DFT results

Crystal, System, Theory, Remark, "Surface segregation energy from an interstitial site in bulk Cu, solute at its most stable site on either fracture surface (negative if bound) [eV]"
hydrogen at the Σ17 (410)[001] symmetric tilt boundary in face-centered cubic copper, 1 solute atom per 0.79 nm², DFT (r2SCAN), not checked against measurements, -0.72